Compound	Space group	Method	Total magnetic moment per atom [μB/atom]
Na2GaVF8	Cmmm	r2SCAN+U	0.17